| Crystal | Space group | System | Functional | Cell length a [Å] | c-axis length [Å] | ρ [g/cm³] | Mean nearest-neighbour distance [Å] | Distance from vanadium to the closest atom in its first coordination shell [Å] | Maximum distance from V to its first-shell neighbors [Å] |
|---|---|---|---|---|---|---|---|---|---|
| NbVRu3Si2 | R3m, rhombohedral | +3% equibiaxial strain in (0001) | r2SCAN meta-GGA | 4.283 | 19.96 | 7.903 | 2.508 | 2.546 | 3.121 |